First-principles data

When CuInTeS (No. 24) is calculated with r2SCAN+rVV10, the volume is 25.1 Å³ per atom.
When MgCu6Zn5 (P-3m1) is calculated with r²SCAN, the volume is 12.8 Å³ per atom.